When Zn5Pd6Sb (Cmmm) is calculated with r2SCAN meta-GGA, the Vzz at the Sb nucleus is -3.71 ×10²¹ V/m², the Sb quadrupolar asymmetry parameter ηQ is 0.77, the absolute value of the nuclear quadrupole coupling constant of antimony is 48.7 MHz and the maximum antimony nuclear quadrupole resonance (NQR) frequency is 13.4 MHz.